DFT results

Crystal  Symmetry  System  Theory  Remark  Result
Ni7Ge  P-6m2  -  r²SCAN  -  mean density of states in a window of roughly ±0.4 eV centred on E$_{F}$ 1.095 states/eV per atom; spin polarization P close to the Fermi level -62.83 %; highest spin magnetic moment among all atomic sites 0.779 μ_B
YLuH$_{2}$O$_{2}$S$_{2}$  Pm, #6  -  HSE  -  volume 15.1 Å³/atom
ordered CsCl$_{0.75}$Br$_{0.25}$(100) surface  I4/mmm, #139  thickness t = 3.5 Å  GGA-PBEsol  -  ionization potential (IP) 5.47 eV
Ba$_{7}$Sr$_{4}$Ca  P$\bar{3}$m1, #164  -  HSE  doubtful: it includes the strain energy of another functional's geometry  formation enthalpy 0.03 eV/atom